{"formula": "4H-carborundum", "sg": "No. 186", "case": "F_C–Be_Si pair, 4H polytype, charge 0, spin 1/2, on the hexagonal site of Si and the quasi-cubic site of C, about C1 symmetry, nucleus: Si with 4 C at 1.84 to 1.91 Å, 3.12 Å from the atom with the most spin", "xc": "HSE06", "remark": "this charge is never the stable one; the isotropic part lacks core polarization", "Fermi-contact hyperfine coupling a for silicon-29 [MHz]": -75.0, "²⁹Si anisotropic hyperfine parameter b (with A∥ = a + 2b) [MHz]": -1.34}